Q: What does r²SCAN give for Mg at the Σ5 (310)[001] symmetric tilt grain boundary in fcc Al (substituting for Al 3.0 Å from the boundary plane, one solute atom per 1.01 nm²) (remark: this method missed its lab check)?
A: The segregation energy from a substitutional site in bulk Al (negative if bound) is -0.01 eV.